{"formula": "dmpd adsorbed on Ru(0001)", "case": "dmpd: 2,4-dimethylpentadienyl", "xc": "rev-vdW-DF2", "remark": "this method missed its lab check", "formation energy (against CH4(g) and H2(g)) [eV]": 3.94}
{"formula": "H adatom on the Rh(111) surface with an initial H areal density of 6.0 nm⁻²", "case": "1.01 nm² cell", "xc": "r²SCAN+rVV10//rev-vdW-DF2", "remark": "the same calculation in rev-vdW-DF2 missed its lab check on clean surfaces; the slab's lower magnetic state isn't used", "formation energy (against H2(g)) [eV]": -0.60, "change in adsorption energy from the clean surface (positive if weaker) [eV]": 0.03}
{"formula": "N on O's site in amorphous InGaZnO4 of low density (4.75 g/cm³)", "case": "at an O site originally bonded to Ga at 1.82 Å, In at 2.15 Å, In at 2.16 Å, Fermi level at the conduction band minimum, against ½N2 and ½O2", "xc": "HSE06 (relaxed in HSE06)", "remark": "a learned potential made the glass; not checked against measurements, and a related check on crystals missed; one site in one model", "formation energy (charge +1) [eV]": 6.44, "formation energy (charge 0) [eV]": 4.57, "formation energy (charge -1) [eV]": 3.74}
{"formula": "CHCHCHCHCHO/Co(0001) adsorption system", "xc": "RPBE//rev-vdW-DF2", "remark": "the same calculation in rev-vdW-DF2 missed its lab check", "formation energy (against CH4(g), H2O(g) and H2(g)) [eV]": 7.35}
{"formula": "atomic H adsorbed on Mo(110) precovered with 1.8 CH2CHCHCH2 per nm²", "case": "1.12 nm² cell", "xc": "RPBE//rev-vdW-DF2", "remark": "the same calculation in rev-vdW-DF2 missed its lab check on clean surfaces", "formation energy (against H2(g)) [eV]": -0.62, "change in adsorption energy from the clean surface (positive if weaker) [eV]": -0.04}
{"formula": "MoNCl3 adsorbed on the Mo/N-terminated (001) surface of β-Mo2N", "xc": "optB88-vdW//rev-vdW-DF2", "remark": "the same calculation in rev-vdW-DF2 missed its lab check", "formation energy (against Mo(s), HCl(g), NH3(g) and H2(g)) [eV]": -5.41}
{"formula": "Mo(N(CH3)2) adsorbed on Si-terminated tetragonal MoSi2(112)", "xc": "optB88-vdW//rev-vdW-DF2", "remark": "the same calculation in rev-vdW-DF2 missed its lab check", "formation energy (against Mo(s), CH4(g), NH3(g) and H2(g)) [eV]": 0.97}
{"formula": "Al(N(CH3)2)3Cl adsorbed on the Al/Ir-terminated IrAl(110) surface", "xc": "rev-vdW-DF2", "remark": "this method missed its lab check", "formation energy (against Al(s), CH4(g), NH3(g), HCl(g) and H2(g)) [eV]": 1.10}
{"formula": "cyclic CCH(O)CHCH2CHCH adsorbed on the Ir(211) surface", "xc": "optB88-vdW//rev-vdW-DF2", "remark": "the same calculation in rev-vdW-DF2 missed its lab check", "formation energy (against H2O(g), CH4(g) and H2(g)) [eV]": 5.45}
{"formula": "SiCl2N(CH3)2 on Co/Si-terminated CoSi(100)", "xc": "optB88-vdW//rev-vdW-DF2", "remark": "the same calculation in rev-vdW-DF2 missed its lab check", "formation energy (against CH4(g), NH3(g), SiH4(g), HCl(g) and H2(g)) [eV]": -2.42}